Calculated properties

DFT-PBE predicts that Rb2CaSnCl5Br in Amm2 has a hole mass (harmonic mean over directions) of 0.444 m_e.

DFT-r2SCAN gives Y7ScIn4N12 in I4/mmm a hole mass (harmonic mean over directions) of 0.358 m_e and an energy of mixing from Sc2InN3 and Y2InN3 in the P4/mmm structure of 16.19 meV/atom.

DFT-PBE predicts that Al2YLaO6 in R32 (remark: doubtful) has a hole mass (harmonic mean over directions) of 1.023 m_e.

DFT-PBEsol predicts that Ga4In3ScN8 in P1 has a hole mass (harmonic mean over directions) of 0.447 m_e and an energy of mixing from InGaN2 and ScGaN2 in the Cm structure of 4.687 meV/atom.

DFT (LDA) gives Al3Ga2InAs2P4 in Cm a hole mass (harmonic mean over directions) of 0.259 m_e.

PBE+rVV10L gives SnHf2S2Se4 in Cm a hole mass (harmonic mean over directions) of 0.329 m_e.

DFT-PBE gives YScGaAl3N6 in C2 a hole mass (harmonic mean over directions) of 0.491 m_e, an energy of mixing from ScGa2Al3N6 and Y2ScAl3N6 in the C2/m structure of 8.475 meV/atom and a highest zone-centre vibration of the computed cell of 684.2 cm⁻¹.

r2SCAN+rVV10 predicts that an isolated sheet of GaInS2 in P-3m1 (3-layer) has a hole mass (harmonic mean over directions) of 6.068 m_e.

DFT-PBEsol predicts that Zn2Cd3MgS6 in C2 has a hole mass (harmonic mean over directions) of 0.397 m_e, a shear modulus (Hill average) of 21.46 GPa, a Young's modulus (Hill average) of 58.07 GPa, a highest zone-centre vibration of the computed cell of 366.0 cm⁻¹, an energy of mixing from Cd2ZnS3 and Mg2ZnS3 in the I-4m2 structure of -0.125 meV/atom and a Poisson's ratio (Hill average) of 0.353.

RPBE+D3 gives Cd2TeS in P-4m2 a hole mass (harmonic mean over directions) of 0.206 m_e and an energy of mixing from CdTe and CdS in the F-43m structure of 34.40 meV/atom.

DFT-PBE predicts that Be3MgO4 in Cm (remark: doubtful) has a hole mass (harmonic mean over directions) of 1.630 m_e.

DFT (LDA) gives Cs2SiCl5F in I4mm (remark: doubtful) a hole mass (harmonic mean over directions) of 1.448 m_e.

WC gives TiSnSr2O6 in Fm-3m (remark: doubtful) a hole mass (harmonic mean over directions) of 1.117 m_e.

DFT-PBE predicts that In3Al5P4As2Sb2 in Cm has a hole mass (harmonic mean over directions) of 0.209 m_e.

DFT-PBEsol gives AlSc3Ga4O12 in P1 a hole mass (harmonic mean over directions) of 4.264 m_e and an energy of mixing from GaAlO3 and GaScO3 in the Cm structure of -18.03 meV/atom.

DFT-PBEsol gives ZnCdMg2O4 in Pm a hole mass (harmonic mean over directions) of 1.027 m_e, a shear modulus (Hill average) of 35.22 GPa, a Young's modulus (Hill average) of 96.31 GPa, a Poisson's ratio (Hill average) of 0.367, a longitudinal speed of sound in a polycrystal of 5.987 km/s and a transverse speed of sound in a polycrystal of 2.743 km/s.

DFT-PBEsol predicts that an isolated sheet of Pt2Sn2Se7S has a hole mass (harmonic mean over directions) of 0.418 m_e and an energy of mixing from SnPtS4 and SnPtSe4 as such sheets of 5.069 meV/atom.

DFT (LDA) gives a sheet of β-MgCl2 in P-3m1 (4 layers) a hole mass (harmonic mean over directions) of 5.373 m_e.

r2SCAN+D3(BJ) gives an isolated sheet of Sn3Se4S2 in P-1 (thickness 1 layer) a hole mass (harmonic mean over directions) of 0.432 m_e.

PW91 gives SnGeSeTe in R3m (remark: doubtful: the gap is so narrow that the bands may be inverted) a hole mass (harmonic mean over directions) of 0.181 m_e.

DFT-PBE gives LuAl3O6 in Cm a hole mass (harmonic mean over directions) of 3.550 m_e.

PBE+D3(BJ) predicts that a sheet of Ga2TeSe in P3m1 (1 layer) has a hole mass (harmonic mean over directions) of 0.191 m_e.

GLLB-SC gives SnZn2GeN4 in Pc a hole mass (harmonic mean over directions) of 0.374 m_e.

DFT-PBE gives TiZrHfGeO8 in P2 (remark: doubtful) a hole mass (harmonic mean over directions) of 2.292 m_e.

DFT (LDA) predicts that an isolated sheet of WS2 in P6_3/mmc (thickness 1 layer) has a hole mass (harmonic mean over directions) of 0.418 m_e.

DFT-PBEsol gives ZrHfSi2O8 in Pm a hole mass (harmonic mean over directions) of 2.586 m_e.

GLLB-SC predicts that an isolated sheet of α-GaTe (thickness 1 layer) has a hole mass (harmonic mean over directions) of 0.363 m_e.

DFT-PBEsol predicts that TiZrHf2Sr4O12 in P4/m (remark: doubtful) has a hole mass (harmonic mean over directions) of 2.158 m_e.

revTPSS gives PbSnSTe in R3m (remark: doubtful: the gap is so narrow that the bands may be inverted) a hole mass (harmonic mean over directions) of 0.200 m_e.

DFT-PBE gives Al2LuLaO6 in Imm2 a hole mass (harmonic mean over directions) of 0.994 m_e.

rev-vdW-DF2 gives an isolated sheet of NbBiSn2O6 in R3 (thickness 1 layer) a hole mass (harmonic mean over directions) of 1.889 m_e.

DFT-PBE gives AgIO3 in P63 a hole mass (harmonic mean over directions) of 2.775 m_e, a shear modulus (Hill average) of 1.52 GPa, a Young's modulus (Hill average) of 4.45 GPa, an elastic constant C11 of 26.52 GPa, an elastic constant C12 of 24.88 GPa and an elastic constant C13 of 12.11 GPa.